According to GGA-PBEsol, the band of the antisymmetric Si-O stretch of O bonded to C and Si (mixed with the O-C stretch of CH3 bonded to O; one mode per cell) at the reacting site after the step O-H* + SiPh(OMe)3 → O-SiPh(OMe)2* + MeOH on hydroxylated α-cristobalite SiO2(101) (single silanols, 4.9 OH/nm²) (slab model with a cell area of 1.6 nm²) (remark: not checked against measurements; another conformer than in r2SCAN+rVV10; the product may have lower forms; rough, from few k-points) has an IR intensity per cell summed over both in-plane directions of 170 km/mol.